First-principles data

LaPdIn$_{2}$(170) surface (space group Cmcm, #63) / r2SCAN meta-GGA / work function: 3.3 eV